Simulation summary

PET-MAD-S 1.6 (machine-learned potential) predicts that a Ga-for-Si substitution in V<sub>4</sub>SiSb<sub>2</sub> [No. 15] (1 in every 4 substituted) has a substitution energy of 1.17 eV. r²SCAN predicts that Cr at a substitutional site in Nb (1 in every 32 substituted) has a substitution energy of 0.70 eV. SevenNet-l3i5 (machine-learned potential) predicts that a Nb-for-Sc substitution (site 2 of 2) in Sc<sub>3</sub>ZrGa<sub>12</sub> [No. 123] (1 in every 6 substituted) has a substitution energy of 1.10 eV. PET-OMat-S (machine-learned potential) gives a C-for-N substitution (next to 1 Hf and 5 Ti) in HfTi<sub>3</sub>N<sub>4</sub> [No. 139] (1 in every 16 substituted) a substitution energy of 1.54 eV. GGA-PBEsol gives a Ga-for-Pb substitution (site 2 of 2) in Pb<sub>6</sub>Se<sub>5</sub> [No. 12] (1 in every 18 substituted) a substitution energy of 0.40 eV. PET-MAD-S 1.6 (machine-learned potential) predicts that an As-for-Te substitution (next to 4 Hg) in Hg<sub>3</sub>ZnSe<sub>2</sub>Te<sub>2</sub> [No. 6] (1 in every 8 substituted) has a substitution energy of 0.68 eV. SOGGA predicts that a Cu-for-Ni substitution in Ni<sub>3</sub>In [No. 194] (1 in every 18 substituted) (remark: doubtful: it includes the strain energy of another functional's geometry) has a substitution energy of 0.00 eV. r²SCAN gives a Cd-for-Ag substitution in Ca<sub>4</sub>MgAg [No. 123] (1 in every 4 substituted) a substitution energy of -0.15 eV. HSE predicts that Hf substituting for Ti (next to 12 Mn and 4 Ti) in Ti3Mn8Ga [P3m1] (1 in 9) (remark: doubtful: the cells may differ in a second way, such as a distortion that only some of them made, so their differences needn't come from the stated change) has a substitution energy of -0.20 eV. HSE predicts that a P-for-S substitution (3-fold site) in Ag<sub>2</sub>Cr<sub>2</sub>SiS<sub>6</sub> [No. 12] (1 in every 18 substituted) (remark: not the ground state; doubtful: it includes the strain energy of another functional's geometry) has a substitution energy of 2.44 eV. MACE-MPA-0 (machine-learned potential) gives Sb substituting for P (next to 4 In) in In5GaP4As2 [P-4m2] (1 in 8) a substitution energy of 0.51 eV. MACE-MPA-0 (machine-learned potential) predicts that Ni at a substitutional site in Rh (1 in every 27 substituted) has a substitution energy of 0.18 eV. HSE06+D3(BJ) gives a Ga-for-Sn substitution (next to 2 S and 4 Se) in HfSnSSe<sub>3</sub> [No. 10] (1 in every 4 substituted) (remark: doubtful: it includes the strain energy of another functional's geometry) a substitution energy of 0.63 eV. HSE predicts that a Nb-for-Au substitution (next to 10 Au and 2 Sn) in Au<sub>5</sub>Sn [No. 155] (1 in every 20 substituted) has a substitution energy of 0.48 eV. HSE predicts that a F-for-O substitution (4-fold site) in Cu<sub>2</sub>ZnSiO<sub>4</sub> [No. 12] (1 in every 16 substituted) (remark: doubtful: it includes the strain energy of another functional's geometry) has a substitution energy of 1.17 eV. r²SCAN+SOC gives In substituting for Sn in Zr6PdSn2 [P31m] (1 in 6) (remark: doubtful: it includes the strain energy of another functional's geometry) a substitution energy of 0.71 eV. GGA-PBEsol gives a Na-for-Zr substitution in ZrTiAu<sub>6</sub> [No. 12] (1 in every 4 substituted) a substitution energy of 1.50 eV. HSE06+D3(BJ) gives a Sb-for-Se substitution in TiPt<sub>2</sub>S<sub>5</sub>Se [No. 156] (1 in every 4 substituted) a substitution energy of 1.85 eV. rev-vdW-DF2 gives an Al-for-Pt substitution (site 3 of 4) in SnPt<sub>4</sub>S<sub>7</sub>Se<sub>3</sub> [No. 156] (1 in every 12 substituted) a substitution energy of -1.50 eV. MACE-MPA-0 (machine-learned potential) gives a Co-for-Ag substitution in AgCu<sub>2</sub>PS<sub>4</sub> [No. 31] (1 in every 4 substituted) a substitution energy of 0.70 eV. GGA-PBEsol predicts that a Mn-for-Co substitution (next to 3 Ga and 6 Zr) in Zr<sub>3</sub>Co<sub>2</sub>Ga<sub>4</sub> [No. 174] (1 in every 6 substituted) has a substitution energy of 0.74 eV. DFT-LDA predicts that an Al-for-Zn substitution in MgSc<sub>2</sub>Zn [No. 99] (1 in every 8 substituted) (remark: doubtful: it includes the strain energy of another functional's geometry) has a substitution energy of -0.11 eV. GGA-PBEsol predicts that a Ti-for-vanadium substitution (site 2 of 2) in YInV<sub>2</sub>O<sub>8</sub> [No. 119] (1 in every 8 substituted) has a substitution energy of 1.27 eV. SevenNet-l3i5 (machine-learned potential) gives Na substituting for Zr in ZrMnGa5 [P4/mmm] (1 in 4) a substitution energy of 1.58 eV.